DFT results

r²SCAN gives hexagonal CaCdOSe in P6_3mc a mh* (harmonic average over directions) of 0.425 m_e.
PBEsol gives YSc2S3 in P-3m1 a bulk modulus B0 of 107 GPa.
r²SCAN gives trigonal Ba2Ni2Pt in P-3m1 a ΔEf of -0.31 eV atom⁻¹.
r²SCAN+D3(BJ) predicts that tetragonal BeCu2SiS4 in I-42m has an atomic volume of 16.3 A^3/atom.